DFT results

When Cr2ScYO6 in R3 is calculated with r2SCAN with spin–orbit coupling, the MAE/V is -0.050 MJ/m³ and the magnetic anisotropy energy (MAE) is -0.017 meV per magnetic atom. We ran r2SCAN+U on Y2Co(SO4)2(TeO3)2 in P-1 (at 300 K) and found that its cutoff frequency for 90% of the phonon heat transport is 184 1/cm. When ScNbO4 in I41/a is calculated with DFT-r2SCAN, the hole polaron effective mass is 6.3 m_0. We ran r2SCAN with spin–orbit coupling on Co3LaB2 in P6/mmm and found that its orbital moment of Co for c-axis magnetisation is 0.024 μB. When Ir3YGe2 in P6/mmm is calculated with DFT-r2SCAN, the principal EFG component Vzz at the Ir site is 11.7 ×10²¹ V/m², the EFG asymmetry parameter η at the Ir site is 0.65, the Ir quadrupolar coupling constant CQ (absolute value) is 231 MHz and the highest-frequency Ir NQR line is 124 MHz. When Cu3Mn3S8 in R-3m is calculated with r2SCAN with spin–orbit coupling, the orbital moment of Mn for c-axis magnetisation is 0.002 μB and the orbital moment of Mn for a-axis magnetisation is 0.002 μB. We ran DFT-r2SCAN on the Mössbauer signal from 197Au nuclei in Au2Ca5Ge in I4/mcm and found that its Au quadrupole splitting is -1.40 mm/s, its principal EFG component Vzz at the Au site is -12.9 ×10²¹ V/m² and its EFG asymmetry parameter η at the Au site is 0.38. We ran r2SCAN+U on a chemically disordered alloy of LaTi0.375Sc0.625O3 in Pnma and found that its net spin magnetic moment per atom is 0.00 Bohr magnetons per atom. When potassium perrhenate in I4_1/a (at 300 K) is calculated with DFT-r2SCAN, the heat-capacity-weighted phonon–phonon linewidth in per cent of frequency is 3.6. We ran HSE06 with spin–orbit coupling on ZrPbS3 in Pnma and found that its σ/τ (undoped, 900 K) is 4.8e-05 ×10¹⁸ per Ω m s. When the Mössbauer signal from 193Ir nuclei in IrLaSi in P2_1/c is calculated with DFT-r2SCAN, the Ir quadrupole splitting is 7.65 mm/s, the principal EFG component Vzz at the Ir site is 48.8 ×10²¹ V/m² and the EFG asymmetry parameter η at the Ir site is 0.31. When IrAgO4 in P-1 is calculated with DFT-r2SCAN, the EFG asymmetry parameter η at the Ag site is 0.62, the principal EFG component Vzz at the Ir site is -7.08 ×10²¹ V/m², the EFG asymmetry parameter η at the Ir site is 0.99, the Ir quadrupolar coupling constant CQ (absolute value) is 140 MHz and the highest-frequency Ir NQR line is 80.4 MHz.